Simulation summary

## ordered BaSi0.5Ge0.5O3 (space group P2_1)
DFT (r2SCAN) results
remark: without LO-TO splitting
highest-frequency Γ mode without LO–TO splitting: 1000 cm⁻¹

## PtAg3 (space group Pm-3m), at 4 GPa
hybrid DFT (HSE06) results
remark: without LO-TO splitting
highest-frequency Γ mode without LO–TO splitting: 186 cm⁻¹

## TaRuCoCu (space group F-43m)
DFT-PBEsol results
remark: without LO-TO splitting
highest-frequency Γ mode without LO–TO splitting: 215 cm⁻¹

## RbNa2BN2 (space group I4/mmm)
DFT-PBEsol results
remark: without LO-TO splitting
highest-frequency Γ mode without LO–TO splitting: 1655 cm⁻¹

## NbAuLi (space group Cmme), at 6 GPa
PET-OMat-S (machine-learned potential) results
remark: without LO-TO splitting
highest-frequency Γ mode without LO–TO splitting: 462 cm⁻¹

## Sr2CuGa3 (space group P-6m2)
SevenNet-0 (machine-learned potential) results
remark: without LO-TO splitting
highest-frequency Γ mode without LO–TO splitting: 178 cm⁻¹

## Ni2AuCu (space group Cmmm)
PET-OMat-S (machine-learned potential) results
remark: without LO-TO splitting
highest-frequency Γ mode without LO–TO splitting: 260 cm⁻¹

## ZrMo2NbN4 (space group P4/mmm)
SevenNet-0 (machine-learned potential) results
remark: without LO-TO splitting
highest-frequency Γ mode without LO–TO splitting: 426 cm⁻¹

## ordered Cs0.25Rb0.25K0.5I (space group P2/m)
HISS results
remark: without LO-TO splitting
highest-frequency Γ mode without LO–TO splitting: 109 cm⁻¹

## ordered WSe0.5STe0.5 (space group Cm), -1% uniaxial strain along [001]
r2SCAN+rVV10 results
remark: without LO-TO splitting
highest-frequency Γ mode without LO–TO splitting: 419 cm⁻¹

## Na3Nb2BiO9 (space group P-3m1)
DFT-PBEsol results
remark: without LO-TO splitting
highest-frequency Γ mode without LO–TO splitting: 889 cm⁻¹

## Si3Ge2Sn (space group I-4m2), at 2 GPa
DFT-PBEsol results
remark: without LO-TO splitting
highest-frequency Γ mode without LO–TO splitting: 465 cm⁻¹

## PtSn3S7Se (space group R3m)
DFT (r2SCAN) results
remark: without LO-TO splitting
highest-frequency Γ mode without LO–TO splitting: 335 cm⁻¹

## YAuO2 (space group P6_3/mmc)
DFT-PBEsol results
remark: without LO-TO splitting
highest-frequency Γ mode without LO–TO splitting: 684 cm⁻¹

## MgScCu2 (space group Fm-3m)
DFT-PBEsol results
remark: without LO-TO splitting
highest-frequency Γ mode without LO–TO splitting: 278 cm⁻¹

## Sc2SbAsO6 (space group R3m), -1.6% biaxial strain in the (10-10) plane
hybrid DFT (HSE06) results
remark: without LO-TO splitting
highest-frequency Γ mode without LO–TO splitting: 781 cm⁻¹

## TiPd (space group Pmma), on the lattice of TiAg
DFT-PBEsol results
remark: without LO-TO splitting
highest-frequency Γ mode without LO–TO splitting: 203 cm⁻¹

## Zn4S3Te (space group R3m), -4.5% uniaxial strain along [0001]
DFT (r2SCAN) results
remark: without LO-TO splitting
highest-frequency Γ mode without LO–TO splitting: 352 cm⁻¹

## Ba2In2O5 (space group Ima2)
DFT (r2SCAN) results
remark: without LO-TO splitting
highest-frequency Γ mode without LO–TO splitting: 643 cm⁻¹

## FeSi-type RuGe, +2% uniaxial strain along [111]
PET-OMat-S (machine-learned potential) results
remark: without LO-TO splitting
highest-frequency Γ mode without LO–TO splitting: 287 cm⁻¹

## ZrNi2In (space group Fm-3m), on the lattice of TiNi2In
PET-OMat-S (machine-learned potential) results
remark: without LO-TO splitting
highest-frequency Γ mode without LO–TO splitting: 234 cm⁻¹

## BaPtGa3 (space group I4mm)
DFT-PBEsol results
remark: without LO-TO splitting
highest-frequency Γ mode without LO–TO splitting: 185 cm⁻¹

## HgGa2S2Se2 (space group C2), +3% shear strain between [100] and [010]
DFT (r2SCAN) results
remark: without LO-TO splitting
highest-frequency Γ mode without LO–TO splitting: 347 cm⁻¹

## Ru7Al2 (space group P-3m1), on the lattice of Fe7Al2
PET-OMat-S (machine-learned potential) results
remark: without LO-TO splitting
highest-frequency Γ mode without LO–TO splitting: 472 cm⁻¹